Calculated properties

## acetylacetone (enol) adsorbed on amorphous SiO2 with 4.1 OH per nm², associative (non-dissociative) adsorption at 0.69 nm⁻²
r²SCAN+rVV10 results
remark: one small patch, and a learned potential made the glass; the surface is metastable, as it has a lower form
deformation energy of the surface: 0.17 eV
deformation energy of the adsorbate: 0.03 eV
interaction energy of the deformed adsorbate and surface: -1.34 eV
nonlocal dispersion term of the adsorption energy: -0.43 eV